Crystal	Space group	System	Functional	Remark	Result
Co<sub>8</sub>Ni	I4/mmm	neutral C interstitial, supercell size: 27 atoms	DFT-PBEsol	-	density of states within about 0.4 eV of the Fermi level 1.095 states/eV per atom; spin polarisation near the Fermi level -55.28 %; net spin moment of the cell 38.02 μB; largest spin moment on one atom 1.749 μB
Pd<sub>7</sub>Pb<sub>8</sub>	P2/m	-	DFT-r2SCAN	-	volume 22.2 Å³ per atom
HgZn<sub>2</sub>S<sub>2</sub>Te	Imm2	Al at the Hg position, sublattice concentration 1/5	DFT-r2SCAN	-	lattice constant a 4.043 Å; lattice constant b 12.49 Å; lattice constant c 5.716 Å; mean distance from the doped site to its 4 nearest neighbours 2.472 Å; change in volume per atom -0.457 %
SiSnBi	Cm	-	DFT-PBEsol	-	calculated band gap 0.00 eV
Ti<sub>5</sub>AlSb<sub>2</sub>(101) surface	I4/mcm	4.6 Å thick layer	DFT-HSE06	doubtful: it includes the strain energy of another functional's geometry	surface energy 1.63 J/m²
Mg<sub>4</sub>Mn<sub>3</sub>CdS<sub>4</sub>Te<sub>4</sub>	Cm	-	DFT-PBEsol	-	formation energy -0.66 eV per atom
ordered Mg<sub>0.5</sub>Cd<sub>0.25</sub>Hg<sub>0.25</sub>Se	I-42m	Te at the Se position, sublattice concentration 1/16	DFT-r2SCAN	-	substitution energy 0.64 eV
BaAgBiS₃	P2₁/m, monoclinic	(100) slab, 8.2 Å thick film	DFT-HSE06	-	calculated band gap 0.89 eV
SnSiS2Te2	P21	-	HSE06+D3(BJ)	doubtful: it includes the strain energy of another functional's geometry	energy of mixing from SiSTe and SnSTe in the P21/c structure 2.990 meV/atom
V<sub>2</sub>Pt<sub>3</sub>	I4/mmm	neutral Pt antisite on the vanadium site, supercell size: 25 atoms	HSE12s	-	density of states within about 0.4 eV of the Fermi level 0.592 states/eV per atom
BaBi<sub>2</sub>O<sub>6</sub>(11-20) surface	P-31m	11.2 Å thick layer	r²SCAN+D4	-	surface energy 1.04 J/m²
ordered HfSnS<sub>1.5</sub>Se<sub>2.5</sub>	P3m1	Br at the Se position (site 3 of 5), sublattice concentration 1/15	r²SCAN+D3(BJ)	doubtful: the moment doesn't fit the electron count, so bands are partly filled on this k-mesh	calculated widest gap near the Fermi level 0.488 eV; calculated gap between filled and empty levels 0.000 eV
Sb<sub>2</sub>STe<sub>2</sub>	R-3m	As at the Sb position, sublattice concentration 1/14	r²SCAN+D3(BJ)	-	substitution energy 0.45 eV
ScHfIr<sub>2</sub>	I4/mmm	-	HSEsol+SOC	-	calculated band gap 0.00 eV
L12 Ni<sub>3</sub>Fe	Pm-3m	Zn at the Fe position, sublattice concentration 1/8	r²SCAN+rVV10	-	density of states within about 0.4 eV of the Fermi level 0.558 states/eV per atom; spin polarisation near the Fermi level -51.88 %; net spin moment of the cell 38.12 μB; largest spin moment on one atom 3.192 μB
MgYNi2Si2	P-3m1	(10-10) surface, 13.9 Å film	DFT-r2SCAN	-	surface energy 2.08 J/m²